We ran r2SCAN+rVV10 on a surface Cu atom (bonded to H and 9 Cu, and to C of the adsorbate; 0.4 Å above the adsorbate-free surface's top heavy atom) beside the adsorbed product of the step C5H5* → C5H4* + H* (earlier: Cp is adsorbed alone) on clean Cu(111) (at a coverage of 1.14/nm²) (remark: the product may have lower forms) and found that its bond length d(Cu-H) is 1.75 Å, its lower end of the Cu–Cu bond-length range is 2.55 Å, its d_max(Cu–Cu) is 2.88 Å and its Cu(surface)-C(adsorbate) bond distance is 2.00 Å.